| Formula | Space group | System | Method | Remark | Association energy (C_O^{6+} + W_Hf^{2+} ⇌ (C_O-W_Hf)^{8+}, > 0 is attractive) [eV] |
|---|---|---|---|---|---|
| monoclinic HfO2 | No. 14 | defect pair of C at the O position and W at the Hf position (CO–WHf) | r²SCAN | the host may rearrange around C_O–W_Hf(+8); C_O–W_Hf(+8) may not be converged; C_O–W_Hf can rearrange into a lower defect; the host may rearrange around C_O(+6); C_O(+6) may not be converged | -2.52 |